Calculated properties

With r2SCAN+rVV10, we obtain for ruthenium cluster containing 5 atoms on alpha-cristobalite SiO₂(101), single silanol density 4.9 per nm² (most stable 3D or vertical isomer) (remark: may include a change of the surface itself) a shortest Ru-Ru distance within the cluster of 2.24 Å, a shortest distance to a surface O atom of 2.24 Å, a net Bader charge on the cluster of 0.03 e, a net Hirshfeld spin moment on the cluster of 2.1 μB and an adhesion energy against the free cluster frozen in this shape (positive if bound) of 2.29 eV.
Calculations on ruthenium cluster (n = 5) on a graphene support (most stable 3D or vertical isomer) with r2SCAN+rVV10 yield a shortest Ru-Ru distance within the cluster of 2.23 Å, a shortest distance to a surface C atom of 2.19 Å, a net Bader charge on the cluster of 0.75 e, a net Hirshfeld spin moment on the cluster of 0.1 μB and an adhesion energy against the free cluster frozen in this shape (positive if bound) of 2.87 eV.